r2SCAN run on spinel cobalt rhodite, (111) surface plane (remark: may be polar) finished: E_surf = 1.58 J m-2